First-principles data

When a neutral Zn-on-Ca antisite in BaCaZnSb2 in Cmc21 (30-atom cell, from the pure elements) is calculated with r2SCAN+SOC (remark: doubtful: it includes the strain energy of another functional's geometry), the formation energy E<sub>f</sub> is 2.75 eV.

When neutral Zr<sub>V</sub> (next to 8 Si, 2 Ti and 2 V) in ordered Zr<sub>0.5</sub>Ti<sub>1.5</sub>VSi<sub>3</sub> in Pm (24-site supercell, all Δμ = 0 relative to the elemental phases) is calculated with GGA-PBEsol, the formation energy E<sub>f</sub> is 0.25 eV.

When neutral C<sub>i</sub> in Nb<sub>5</sub>S<sub>2</sub> in P-1 (28-atom cell, S-rich growth conditions) is calculated with WC (remark: doubtful: it includes the strain energy of another functional's geometry), the formation energy E<sub>f</sub> is -0.82 eV.

When neutral V<sub>Sn</sub> in Sr<sub>6</sub>Sn<sub>2</sub>O in P2<sub>1</sub>/c (36-site supercell, all Δμ = 0 relative to the elemental phases) is calculated with HSE06 hybrid DFT (remark: doubtful: it includes the strain energy of another functional's geometry), the formation energy E<sub>f</sub> is 3.84 eV.

We ran optB88-vdW on neutral V<sub>Zr</sub> in NiZrF<sub>6</sub> in R-3 (32-site supercell, all Δμ = 0 relative to the elemental phases) (remark: doubtful: it includes the strain energy of another functional's geometry) and found that its formation energy E<sub>f</sub> is 17.52 eV.

We ran PET-MAD-S 1.6 (machine-learned potential) on neutral Rh<sub>Ca</sub> in Ca<sub>2</sub>Rh<sub>3</sub>P in R-3m (24-site supercell, all Δμ = 0 relative to the elemental phases) and found that its formation energy E<sub>f</sub> is 2.26 eV.

We ran r2SCAN+rVV10 on neutral V<sub>Bi</sub> (site 1 of 2) in LaBi<sub>2</sub>AlO<sub>6</sub> in R3 (30-site supercell, all Δμ = 0 relative to the elemental phases) and found that its formation energy E<sub>f</sub> is 5.03 eV.

We ran HSE06 hybrid DFT on a neutral S-on-Te antisite (site 1 of 2) in Ag2Ga2STe3 in C2 (32-atom cell, from the pure elements) (remark: doubtful: it includes the strain energy of another functional's geometry) and found that its formation energy E<sub>f</sub> is -0.21 eV.